We ran rev-vdW-DF2 on Cd3ZnS4 in P-43m and found that its calculated bandgap energy is 1.1 eV.
We ran HSE06 on MoSi2-type AlAu₂ (+3% biaxial strain in the (110) plane, other dimensions held) and found that its calculated bandgap energy is 0.0 eV. Measurements on unstrained AlAu2 (phase not stated) find a band gap of 0 eV (metallic, no gap).
We ran DSH on ordered Mg₁.₅Zn₀.₅SiO₄ in P3̄m1, No. 164 and found that its calculated bandgap energy is 8.2 eV.
When Ga4Se3Te3 in Cm is calculated with HSE06+D3, the calculated bandgap energy is 1.0 eV.